At the r²SCAN+D3(BJ) level, CuAuS2F2 in P2/m (1 + 1 superlattice) shows a mean nearest-neighbour (NN) distance of gold for a coordination number of 3 of 2.297 Å.